When an O atom (bonded to 1 In and 2 Ga; 3.68 Å from the defect) at interstitial H (charge -1; as H on metal; nearest metals Ga at 1.5 Å, Ga at 2.5 Å, Zn at 2.8 Å, Ga at 3.3 Å and Ga at 3.4 Å) in low-density amorphous InGaZnO4 (5.53 g/cm³) is calculated with HSE06 on r2SCAN geometries (remark: such values missed their lab check; a learned potential made the glass; usually not the lowest form at this charge; includes a lasting rearrangement of the glass), the ¹⁷O quadrupole coupling constant (C_Q) is 5.74 MHz.
We ran transition-state theory on HSE06-D3(BJ)//r2SCAN+rVV10 on the reaction C-H* + RuO4 → C-(RuO4·H)* at a full inhibitor layer of (dimethylamino)dimethyl(octyl)silane (bound by SiMe2(nOct)(NMe2) + H* → SiC10H23* + C2H7N; 0.7 per nm²) on methylated amorphous SiO2 (a model of SiOCH), with 2.8 Si-CH3 and 1.4 OH per nm² (1.45 nm² cell, gas at 10 Pa) (remark: not checked against measurements; an unconfirmed saddle; one patch of a glass that a learned potential made; the product can fall back, so it assumes a further step that takes 1 s; the slab may have a lower form; with estimated vibrations) and found that its log10 of the site-normalized net reaction rate in s⁻¹ at 150 °C, with competing channels neglected is -7.6, its log10 of the site-normalized net reaction rate in s⁻¹ at 250 °C, with competing channels neglected is -6.1 and its log10 of the site-normalized net reaction rate in s⁻¹ at 350 °C, with competing channels neglected is -5.0.
We ran rev-vdW-DF2 on CH3CH(CH3)O adsorbed on Ru(0001) and found that its smallest bond length between O of the adsorbate and Ru of the surface is 2.15 Å, its internal C-C bond length of the adsorbate is 1.52 Å and its r(C–O) within the adsorbate is 1.47 Å.
When a Pd–H defect pair (Pd(Si)–H(i)) in diamond cubic Si (net magnetization 1 μB (q = 0), 0 μB (q = -1)) is calculated with DD-r2SCAN (remark: the spin is unsure; such values missed their lab check), the lattice relaxation energy in charge state 0, starting from the relaxed structure of charge state -1 is 0.16 eV and the lattice relaxation energy in charge state -1, starting from the relaxed structure of charge state 0 is 0.18 eV.